First-principles data

With vdW-DF-cx, we obtain for tetragonal Sr$_2$MnMoO$_6$ in I4/m (remark: doubtful: it includes the strain energy of another functional's geometry) a formation energy from the elements of -2.7 eV/atom.

With DFT (r2SCAN), we obtain for trigonal In$_2$AlN$_2$As in P3m1 (under biaxial strain of +1% in the (0001) plane) an average in-plane stress (tensile positive) of 1.861 GPa.

Calculations on FeCSi in C2/m (no spin) with DFT (PBEsol) yield a near-Fermi-level density of states (DOS, window half-width ≈ 0.4 eV) of 0.603 states/eV per atom and a relative energy vs. the run started from ferromagnetic order of 19.47 meV per Fe atom.

Calculations on tetragonal oxygen in P4$_2$/mnm (under an applied pressure of 6 GPa) with HSE06+D3 yield an absorption edge at α = 10 μm⁻¹ of 7.748 eV, a R(589 nm) of 3.417 %, a refractive index at 589 nm of 1.454, an extinction coefficient at 589 nm of 0.000, a refractive index at 193 nm of 1.622 and an extinction coefficient at 193 nm of 0.000. Experiment gives O2 (solid) at ambient pressure a refractive index of 1.25 (4 K).